Simulation summary

ωB97X-D3(BJ) gives the gas-phase protolysis TaI5 + N2H4 → Ta(NH2NH)I4 + HI a transition-state entropy at 298 K and 1 bar (relative to the separated reactants, singlet path, step 2 of 2) of -168.7 J/(mol K) and a zero-point contribution to the transition-state enthalpy (relative to the separated reactants, singlet path, step 2 of 2) of -8.8 kJ/mol.